First-principles data

S substituting for Si at the Σ9 (221)[1-10] symmetric tilt grain boundary in fluorite CoSi2, substitutional at a Si site 2.7 Å from the GB plane, one solute per 1.27 nm²; r²SCAN (remark: not checked against measurements); segregation energy from substitutional solution in the CoSi₂ bulk (negative when the solute is bound) 0.09 eV
Al substituting for Co at the coincidence interface of Si-terminated CoSi2(111) with Ta-terminated WC-type TaN(0001), substitutional at the most loosely packed Co site, 0.86 nm² per solute, 7:12 supercell matching, rotation 10.9°, in-plane strain in TaN of -2.2% and -2.2%; r²SCAN (remark: not checked against measurements; an idealized interface, with no sites tried inside the TaN); segregation energy from substitutional solution in the CoSi₂ bulk (negative when the solute is bound) -1.00 eV